compound; system; functional; remark; NQCC C_Q for ¹⁷O [MHz]; electric-field-gradient (EFG) asymmetry η
amorphous InGaZnO4 of low density (4.75 g/cm³); "O atom (bonded to 3 In and 1 Zn; 3.46 Å from the defect) at an O vacancy (charge 0; the missing O was bonded to 2 In and 1 Zn; nearest metals In at 1.8 Å, Zn at 2.2 Å, In at 2.5 Å, Ga at 3.3 Å and In at 3.6 Å)"; r2SCAN meta-GGA; "such values missed their lab check; a learned potential made the glass; includes a lasting rearrangement of the glass"; 3.45; 0.85